{"compound": "tetragonal TaCoGe", "space_group": "P4/nmm", "method": "HISS", "electronic density of states near the Fermi level (within about 0.2 eV) [states/eV per atom]": 0.233}
{"compound": "trigonal ordered Ga0.5Al1.5NAs", "space_group": "P3m1", "system": "same cell size and shape as GaAl3N2P2", "method": "LDA+SOC", "electronic density of states near the Fermi level (within about 0.2 eV) [states/eV per atom]": 0.075}
{"compound": "tetragonal Fe4Al3Ge", "space_group": "P4/mmm", "method": "DFT-PBEsol", "electronic density of states near the Fermi level (within about 0.2 eV) [states/eV per atom]": 0.987, "spin polarisation near the Fermi level [%]": -50.86, "Hill-averaged shear modulus G_H [GPa]": 114.6, "Hill-averaged Young's modulus [GPa]": 288.3, "c11 [GPa]": 311.1, "c12 [GPa]": 146.1}
{"compound": "MnRh2Ti", "space_group": "Fm-3m", "method": "SevenNet-0 (machine-learned potential)", "lowest optical-branch frequency at the BZ center (negative for an imaginary mode) [cm⁻¹]": 74.48}
{"compound": "monoclinic SiSeH2", "space_group": "Cm", "method": "rVV10", "remark": "without LO-TO splitting", "ω_max(Γ) [cm⁻¹]": 4250}
{"compound": "monoclinic FeAsTe", "space_group": "P21/c", "system": "-3% uniaxial deformation along [010]", "method": "PET-OMat-S (machine-learned potential)", "remark": "without LO-TO splitting", "ω_max(Γ) [cm⁻¹]": 323}
{"compound": "Ag2HgGeSe2Te2", "space_group": "Fmm2", "system": "-1.5% uniaxial strain along [100]", "method": "DFT-PBEsol", "strain energy E_s [meV/atom]": 0.684, "uniaxial stress σ (positive in tension) [GPa]": -0.517}
{"compound": "monoclinic Cu2CrScO4", "space_group": "C2/m", "method": "DFT-HSE06", "maximum local spin moment [Bohr magnetons]": 2.892}
{"compound": "tetragonal Sc3MgAg2", "space_group": "P4/mmm", "method": "DFT-PBEsol", "lowest optical-branch frequency at the BZ center (negative for an imaginary mode) [cm⁻¹]": 75.44}
{"compound": "monoclinic K2NaH2F", "space_group": "Cm", "method": "DFT-PBEsol", "aggregate compressional wave velocity V_P [km s⁻¹]": 4.649, "v_t (polycrystal) [km s⁻¹]": 2.785, "θ_D from the mean sound velocity [K]": 348.7}
{"compound": "orthorhombic ordered In0.5Al0.5P0.5Sb0.5", "space_group": "Pmm2", "system": "external pressure of 6 GPa", "method": "DFT-r2SCAN", "largest Sb–ligand distance in the first coordination shell [Å]": 2.703, "volume change [%]": -7.811}
{"compound": "monoclinic ordered La3AsSb0.5P0.5Bi", "space_group": "C2/m", "method": "MACE-MPA-0 (machine-learned potential)", "Hill-averaged shear modulus G_H [GPa]": 33.64, "Hill-averaged Young's modulus [GPa]": 83.30, "maximum phonon frequency at Γ (simulation cell) [cm⁻¹]": 193.2, "excess enthalpy over a mechanical mixture of C2/m La6As2SbBi3 and C2/m La6As2SbP3 [meV/atom]": 13.38, "VRH Poisson's ratio": 0.238, "aggregate compressional wave velocity V_P [km s⁻¹]": 3.849}